{"formula": "AsFBr2", "sg": "Cm", "xc": "mTASK", "remark": "doubtful", "directional harmonic mean hole mass ⟨1/mh*⟩⁻¹ [m₀]": 2.815}
{"formula": "Ti4IrRh3As4", "sg": "P-43m", "xc": "LDA", "directional harmonic mean hole mass ⟨1/mh*⟩⁻¹ [m₀]": 0.568}
{"formula": "B6NP5", "sg": "No. 25", "xc": "PBEsol", "directional harmonic mean hole mass ⟨1/mh*⟩⁻¹ [m₀]": 0.291, "Hill shear modulus [GPa]": 148.2, "E_Hill [GPa]": 350.2, "median optical transition energy [eV]": 6.117, "Hill-averaged Poisson ratio": 0.181}
{"formula": "C3NH5Br", "case": "two-dimensional crystal", "xc": "mBEEF", "remark": "doubtful", "directional harmonic mean hole mass ⟨1/mh*⟩⁻¹ [m₀]": 4.988}